DFT results

HSE06 gives a C vacancy near the interface of SiO2 on 4H-SiC(11-20) (6.9 Å into the 4H-SiC from interface 1, at a site bonded to 4 Si) (remark: one site in one model) a total spin magnetisation in charge state +1 of 1 Bohr magnetons, a minimum Si–Si distance across the vacancy (q = +1) of 3.01 Å and a largest local magnetic moment by Hirshfeld analysis, on Si, charge state +1 of 0.14 Bohr magnetons. HSE06 gives an O vacancy with added N near the interface of amorphous HfO2 on amorphous SiO2 (2.7 Å into the amorphous HfO2 from interface 1) (remark: one site in one model) a total spin magnetisation in charge state 0 of 1 Bohr magnetons, a minimum bond length at the N atom (N–Hf bond), charge state 0 of 2.128 Å, an intrinsic atomic orbital (IAO) partial charge of N in charge state 0 of -0.71 e and a largest local magnetic moment by Hirshfeld analysis, on N, charge state 0 of 0.72 Bohr magnetons.